Simulation summary

formula & space group & functional & remark & result \\
\hline
CoMnGaCrN4 & Pmn21 & DFT (r2SCAN) & - & largest atomic moment 2.96 μB; magnetisation 0.41 T; size of the spin polarisation at Fermi level 99 % \\
LuZrMnB6 & Pmma & DFT (r2SCAN) & - & largest atomic moment 0.21 μB; magnetisation 0.00 T; size of the spin polarisation at Fermi level 0.00 %; lead of parallel spins over the best other order -67 meV per magnetic atom \\
NiMo2Cl8 & C2/m & r²SCAN+U+rVV10 & - & largest atomic moment 1.95 μB; magnetisation 0.00 T; lead of parallel spins over the best other order -18 meV per magnetic atom \\
FeCoCu2Be3 & Cmcm & DFT (r2SCAN) & the magnetic order is undecided & largest atomic moment 2.11 μB; magnetisation 0.37 T; size of the spin polarisation at Fermi level 39 % \\
NaRuO3 & Pnma & DFT (r2SCAN) & - & largest atomic moment 1.29 μB; magnetisation 0.00 T; lead of parallel spins over the best other order -152 meV per magnetic atom \\
TiTcO4 & P21/c & r²SCAN+U & - & largest atomic moment 1.59 μB; magnetisation 0.00 T; lead of parallel spins over the best other order -114 meV per magnetic atom \\
MnCo3Ni3B3 & P63mc & DFT (r2SCAN) & - & largest atomic moment 3.13 μB; magnetisation 1.00 T; size of the spin polarisation at Fermi level 47 %; lead of parallel spins over the best other order 37.7 meV per magnetic atom \\
Fe2Au5As3 & Pm & r²SCAN+rVV10 & - & largest atomic moment 3.06 μB; magnetisation 0.00 T; size of the spin polarisation at Fermi level 0.00 %; lead of parallel spins over the best other order -31 meV per magnetic atom \\
GdCu3O3 & P2/c & DFT (r2SCAN) & - & largest atomic moment 6.84 μB; lead of parallel spins over the best other order -5 meV per magnetic atom \\
Y4MgIrSi2 & I4/mcm & DFT (r2SCAN) & the magnetic order is undecided & largest atomic moment 0.10 μB; magnetisation 0.06 T; size of the spin polarisation at Fermi level 47 % \\
CrFeGe & F-43m & DFT (r2SCAN) & - & largest atomic moment 2.57 μB; magnetisation 0.05 T; size of the spin polarisation at Fermi level 63 %; lead of parallel spins over the best other order -107 meV per magnetic atom \\
InRhVO6 & Cmcm & DFT (r2SCAN) & the magnetic order is undecided & largest atomic moment 0.40 μB; magnetisation 0.04 T; size of the spin polarisation at Fermi level 47 %; lead of parallel spins over the best other order 0.0 meV per magnetic atom \\
Ni2CoMoO6 & P-1 & r²SCAN+U & - & largest atomic moment 2.59 μB; magnetisation 0.00 T; lead of parallel spins over the best other order -71 meV per magnetic atom \\
Co4Rh5Pt & Amm2 & DFT-PBEsol & - & largest atomic moment 1.92 μB; magnetisation 0.94 T; size of the spin polarisation at Fermi level 9 %; lead of parallel spins over the best other order 28 meV per magnetic atom \\
Ta4MnC5 & R-3m & DFT (r2SCAN) & - & largest atomic moment 2.53 μB; magnetisation 0.27 T; size of the spin polarisation at Fermi level 2 %; lead of parallel spins over the best other order 5 meV per magnetic atom \\
Co2ClF3 & P2/m & r²SCAN+U+rVV10 & - & largest atomic moment 2.61 μB; magnetisation 0.00 T; lead of parallel spins over the best other order -17 meV per magnetic atom \\
LiNbFeAl & F-43m & DFT (r2SCAN) & - & largest atomic moment 1.63 μB; magnetisation 0.21 T; size of the spin polarisation at Fermi level 100 %; lead of parallel spins over the best other order 14 meV per magnetic atom \\
Mn3CoRu4 & P-3m1 & DFT (r2SCAN) & - & largest atomic moment 3.43 μB; magnetisation 0.00 T; size of the spin polarisation at Fermi level 0.00 %; lead of parallel spins over the best other order -188 meV per magnetic atom \\
Bi2NiO5 & P-1 & r²SCAN+U+rVV10 & - & largest atomic moment 1.67 μB; magnetisation 0.00 T; lead of parallel spins over the best other order -1 meV per magnetic atom \\
BaCo2NbN3 & P4/nmm & DFT (r2SCAN) & the magnetic order is undecided & largest atomic moment 1.54 μB; magnetisation 0.34 T; size of the spin polarisation at Fermi level 55 %; lead of parallel spins over the best other order 3 meV per magnetic atom \\
Li2GeIrO6 & Pnn2 & hybrid DFT (HSE06) & - & largest atomic moment 1.11 μB; magnetisation 0.00 T; lead of parallel spins over the best other order -39 meV per magnetic atom \\
Ru3P4 & Pmn21 & r²SCAN+rVV10 & - & largest atomic moment 0.24 μB; magnetisation 0.01 T; size of the spin polarisation at Fermi level 1 % \\
TiMo3Sn2 & P3m1 & DFT (r2SCAN) & the magnetic order is undecided & largest atomic moment 0.76 μB; magnetisation 0.02 T; size of the spin polarisation at Fermi level 3 %; lead of parallel spins over the best other order 0.0 meV per magnetic atom \\
Zr2Mn3Ni & P63/mmc & DFT (r2SCAN) & - & largest atomic moment 3.29 μB; magnetisation 0.94 T; size of the spin polarisation at Fermi level 51 %; lead of parallel spins over the best other order 22 meV per magnetic atom \\
Fe2Co3 & R-3m & DFT (r2SCAN) & - & largest atomic moment 2.98 μB; magnetisation 2.34 T; size of the spin polarisation at Fermi level 48 %; lead of parallel spins over the best other order 194.4 meV per magnetic atom \\
Ca3CuNi2N3 & Cccm & DFT (r2SCAN) & - & largest atomic moment 0.65 μB; magnetisation 0.00 T; lead of parallel spins over the best other order -6.7 meV per magnetic atom \\
InNbRuS5 & P1 & r²SCAN+rVV10 & - & largest atomic moment 0.08 μB; magnetisation 0.00 T; size of the spin polarisation at Fermi level 0.00 % \\
NiSc2SbO6 & R3 & r²SCAN+U+rVV10 & - & largest atomic moment 1.69 μB; magnetisation 0.00 T; lead of parallel spins over the best other order -4.3 meV per magnetic atom \\
Zr2Zn2Sn & Cm & DFT (r2SCAN) & the magnetic order is undecided & largest atomic moment 0.12 μB; magnetisation 0.00 T; size of the spin polarisation at Fermi level 2 %; lead of parallel spins over the best other order 1 meV per magnetic atom \\
NiSe & Cmc21 & r²SCAN+rVV10 & the magnetic order is undecided & largest atomic moment 0.36 μB; magnetisation 0.00 T; size of the spin polarisation at Fermi level 0.00 %; lead of parallel spins over the best other order -1.1 meV per magnetic atom \\
FeIn2Se3S & P1 & r²SCAN+rVV10 & - & largest atomic moment 2.91 μB; magnetisation 0.00 T; size of the spin polarisation at Fermi level 0.00 % \\
PtTiTe4 & P-3m1 & DFT (r2SCAN) & the magnetic order is undecided & largest atomic moment 0.22 μB; magnetisation 0.01 T; size of the spin polarisation at Fermi level 54 %; lead of parallel spins over the best other order 0.1 meV per magnetic atom \\